Calculated properties

With a mean-field microkinetic model on optB88-vdW//rev-vdW-DF2 (worse than guessing on published processes), we obtain for TiI4/SiH3N(CH3)2 thermal ALD of TiSi2 on Si/Ti-terminated C54-TiSi2(131) (a < b < c axes) (doses: 10 Pa for 2 s then 100 Pa for 10 s, with 5 s purges) (remark: this model missed its lab check; saturation is unsure, as dense layers rebuild the surface; no growth of TiSi2, with solid SiC favoured; that may be false, as this functional puts deposition too far uphill) a net Si GPC at 100 °C of 0.00 atoms/nm² and a net Ti GPC at 100 °C of 0.00 atoms/nm².